Task: estimate the r2SCAN result for Na2TiO3 [No. 15].
Answer: density 3.61 g cm⁻³, energy above the convex hull of competing phases -15 meV/atom and cohesive energy of the solid 5.22 eV atom⁻¹
As measured, Na2TiO3 (phase not stated) has a density of 3.19 g/cm³.

Task: estimate the r2SCAN result for Mg2CdZnSe4 [Pmn21].
Answer: density 4.35 g cm⁻³, energy above the convex hull of competing phases 7 meV/atom and cohesive energy of the solid 3.14 eV atom⁻¹